First-principles data

DFT-PBE predicts that ZrFe<sub>6</sub>Ge<sub>6</sub> (space group P6/mmm, no. 191) (ferromagnetic configuration) has an enthalpy of formation of -0.26 eV per atom.
SevenNet-l3i5 (machine-learned potential) predicts that TiMo<sub>3</sub> (space group Cmmm, no. 65) has an enthalpy of formation of -0.08 eV per atom.
DFT (LDA) gives rutile SnO<sub>2</sub> an enthalpy of formation of -2.10 eV per atom. When it is measured, the formation enthalpy is -580.7 kJ/mol, or -2.006 eV/atom (tetragonal, 298 K).
SevenNet-l3i5 (machine-learned potential) gives Ga<sub>3</sub>Te<sub>2</sub>S (space group P-3m1, no. 164) an enthalpy of formation of -0.24 eV per atom.
DFT-PBEsol gives Na<sub>3</sub>PS<sub>2</sub>Se<sub>2</sub> (space group Cc, no. 9) (Cc-ordered) (remark: doubtful: the cells may differ in a second way, such as a distortion that only some of them made, so their differences needn't come from the stated change) an enthalpy of formation of -0.82 eV per atom.
DFT-PBEsol gives W2MoGeSi5 (space group Cm) (remark: doubtful: it includes the strain energy of another functional's geometry) an enthalpy of formation of -0.41 eV per atom.
PET-OMAD-S (machine-learned potential) gives an isolated sheet of ordered NbTe<sub>1.5</sub>Se<sub>0.5</sub> an enthalpy of formation of -0.50 eV per atom.
DFT-r2SCAN gives YGaAlN<sub>3</sub> (space group P3m1, no. 156) (remark: doubtful: it includes the strain energy of another functional's geometry) an enthalpy of formation of -1.09 eV per atom.
vdW-DF-cx predicts that ordered Hf<sub>0.5</sub>Ti<sub>0.5</sub>N (space group C2/m, no. 12) has an enthalpy of formation of -2.08 eV per atom.
PBE+D3(BJ) predicts that ZnGeN<sub>2</sub> (space group P-6m2, no. 187) has an enthalpy of formation of 0.69 eV per atom.
AM05 gives Sn<sub>2</sub>GeS<sub>3</sub> (space group P-3m1, no. 164) an enthalpy of formation of -0.44 eV per atom.
rev-vdW-DF2 gives GeSc<sub>4</sub>Te<sub>7</sub> (space group P-3m1, no. 164) an enthalpy of formation of -1.00 eV per atom.
DFT (LDA) predicts that InBAsSb (space group R3m) (remark: doubtful: it includes the strain energy of another functional's geometry) has an enthalpy of formation of 0.16 eV per atom.
DFT-PBE predicts that ErCo9Si2 (space group I41/amd) has an enthalpy of formation of -0.32 eV per atom.
DFT-PBE gives BaSnTi2O6 (space group P4/mmm) (remark: doubtful: it includes the strain energy of another functional's geometry) an enthalpy of formation of -2.61 eV per atom.
PET-OMat-S (machine-learned potential) gives CoRuSi<sub>2</sub> (space group P4mm, no. 99) an enthalpy of formation of -0.43 eV per atom.
MACE-MPA-0 (machine-learned potential) gives PbCd<sub>3</sub>S<sub>4</sub> (space group R3m, no. 160) an enthalpy of formation of -0.56 eV per atom.
r²SCAN+SOC predicts that Pb<sub>4</sub>ZnSnTe<sub>6</sub> (space group P-3m1, no. 164) (remark: doubtful: it includes the strain energy of another functional's geometry) has an enthalpy of formation of -0.33 eV per atom.
DFT (LDA) predicts that melilite-type Ca<sub>2</sub>CoSi<sub>2</sub>O<sub>7</sub> (ferromagnetic configuration) (remark: doubtful: it includes the strain energy of another functional's geometry) has an enthalpy of formation of -2.88 eV per atom.
SevenNet-0+D3(BJ) (machine-learned potential) predicts that KLaHf<sub>2</sub>O<sub>6</sub> (space group Amm2, no. 38) has an enthalpy of formation of -3.42 eV per atom.
DFT-PBEsol gives HfFeGe (space group P-62m, no. 189) an enthalpy of formation of -0.64 eV per atom.
DFT-PBE predicts that RbBr (space group P6<sub>3</sub>/mmc, no. 194) has an enthalpy of formation of -1.81 eV per atom. Measurements on RbBr (cubic, Fm-3m) find a formation enthalpy of -394.6 kJ/mol (298 K).
DFT-r2SCAN gives PdO2 (space group Fm-3m) (remark: doubtful: it includes the strain energy of another functional's geometry) an enthalpy of formation of -0.12 eV per atom.
DFT (LDA) gives In<sub>3</sub>Al<sub>3</sub>NSb<sub>5</sub> (space group P3m1, no. 156) an enthalpy of formation of 0.08 eV per atom.